DFT results

the attack of HF(aq) that breaks the Si–N bond of SiF3-NHSiH3 (a cluster representing silicon nitride) (3 additional explicit H₂O, etchant at 1 mol L⁻¹, associative reaction path) was studied in ωB97M-V/SMD//B3LYP-D4 (remark: this method missed its lab check; the change with temperature is unreliable; ωB97M-V's Si-N barriers are far below those from measured etch rates), where its Gibbs energy barrier at 80 °C (largest rise from the reactants or any minimum reached first) equals 45.2 kJ/mol and its log10 of the Eyring rate per bond in s⁻¹ (80 °C, 1 mol/L of etchant) equals 6.2.